First-principles data

Task: estimate the Boltzmann transport with scattering in proportion to the density of states (r2SCAN's bands fitted to HSE06's, with spin-orbit coupling) result for Na2AuSb in Cmcm (temperature: 600, bands: hse06).
Answer: Seebeck coefficient α (no doping, 600 K, 1/τ ∝ DOS) -315 uV/K

Q: What does Boltzmann transport with scattering in proportion to the density of states (r2SCAN's bands fitted to HSE06's, with spin-orbit coupling) give for PbSnTe2 in R-3m (temperature: 600, bands: hse06)?
A: The Seebeck coefficient α (no doping, 600 K, 1/τ ∝ DOS) is -8 uV/K.